Compound; Case; Theory; Remark; d_Mo-O (new bond, product state) [Å]; d_Cl-Hf (new bond, product state) [Å]
aminated m-HfO2(001) (3.8 μ-NH2 and 3.8 μ-OH per nm²); reaction MoCl5 → MoCl4* + Cl*, cell footprint 1.06 nm²; r2SCAN+rVV10; the slab has a lower form; 1.88; 2.52